Computed values

Q: What does vdW-DF-C09 give for the (110) surface of Ta3Ru2Al (space group P4/mmm) (4.2 Å film)?
A: The E_vac − E_F is 4.01 eV.

Q: What does HSE03+SOC give for a TiNbMo(11-20) slab (space group P3m1) (4.5 Å film)?
A: The E_vac − E_F is 4.43 eV.

Task: estimate the optB86b-vdW result for a Cu2PSe4(101) slab (space group I-42m) (14.5 Å film).
Answer: E_vac − E_F 5.46 eV

Task: estimate the DFT-r2SCAN result for a hexagonal HfB2(11-20) slab (9.4 Å film).
Answer: E_vac − E_F 4.31 eV
In the lab, HfB2 (P6/mmm) shows a work function of 3.54 eV (extrapolated to 0 K from linear high-temperature dependence).

Task: estimate the DFT-HSE06 result for the (110) surface of In3Se2S2 (space group C2/m) (11.1 Å film).
Answer: E_vac − E_F 5.26 eV

Q: What does rev-vdW-DF2 give for an isolated sheet of InSb2Te4 (space group R-3m) (2 layers)?
A: The E_vac − E_F is 4.82 eV.

Task: estimate the DFT-PBEsol result for the (010) surface of Ti2VSi3 (space group Amm2) (5.6 Å film).
Answer: E_vac − E_F 4.58 eV

Q: What does DFT-r2SCAN give for the (110) surface of SrCa2Zn3 (space group P4/mmm) (7.8 Å film)?
A: The E_vac − E_F is 2.99 eV.